First-principles data

formula & space group & method & imaginary part of the dielectric constant due to interband transitions at 3 eV & imaginary part of the dielectric constant due to interband transitions at 5 eV \\
\hline
Ni$_{2}$B & Pnma & r2SCAN & 15 & 9.4 \\